Calculated properties

CsPb2Nb3O10 (P4/mmm) by r2SCAN meta-GGA => heat of formation -2.49 eV atom⁻¹
BaBrHS (Cm, no. 8) by r2SCAN+rVV10 => heat of formation -1.60 eV atom⁻¹
Lu2ReTc3 (P63/mmc) by r2SCAN meta-GGA => heat of formation -0.29 eV atom⁻¹
LiSbSi (F4̄3m, no. 216) by r2SCAN meta-GGA => heat of formation 0.12 eV atom⁻¹
BCsNa₂P₂ (I4/mmm, no. 139) by rev-vdW-DF2 => heat of formation -0.43 eV atom⁻¹
InS₂Y (R3̄m, no. 166) by DFT (PBE) => heat of formation -1.44 eV atom⁻¹
NaMgPd2Sb2 (P-4m2) by r2SCAN meta-GGA => heat of formation -0.52 eV atom⁻¹
GdH₈Ti₃ (Pm3̄m, no. 221) by r2SCAN meta-GGA => heat of formation -0.53 eV atom⁻¹
As₂Ga₂K₂O₇ (Imm2, no. 44) by r2SCAN meta-GGA => heat of formation -1.82 eV atom⁻¹
Hg₃O₄S (Cm, no. 8) by r2SCAN+rVV10 => heat of formation -0.93 eV atom⁻¹
Nb3C2S2 (R-3m) by r2SCAN meta-GGA => heat of formation -0.89 eV atom⁻¹
Bi₂ClFO₂ (P2₁/m, no. 11) by r2SCAN+rVV10 => heat of formation -1.73 eV atom⁻¹